{"compound": "alpha-quartz SiO2", "space_group": "P3221, trigonal", "system": "S_O–C_O pair, charge state +1, C1 symmetry", "method": "RPBE at r²SCAN's lattice", "C–S bond length at the defect [Å]": 1.763}
{"compound": "monoclinic HfO2", "space_group": "P21/c, monoclinic", "system": "S_O–C_O pair, q = +1, 3-coordinate O site, point group C1", "method": "HSE06 at r²SCAN's lattice", "C–S bond length at the defect [Å]": 1.719}